DFT results

| crystal | functional | remark | E_a for hopping along the second-fastest diffusion direction [eV] |
|---|---|---|---|
| single Pb adatom on clean AlN(10-10) | DFT-PBEsol | the same calculation in r2SCAN+rVV10 missed its lab check on barriers; a lower route may have been missed; assumes that the spin changes freely along the path | 1.342 |
| a single Ag adatom on W(211) | r2SCAN+rVV10 | this method missed its lab check on barriers; the program warned about an electronic state; the slab's magnetism may be an artefact | 0.696 |
| single bismuth adatom on the bare NiSi(010) surface indexed in the Pnma setting with b as the smallest lattice parameter | r2SCAN+rVV10 | this method missed its lab check on barriers; the thin slab distorts; the surface is metastable, as it has a lower form | 0.671 |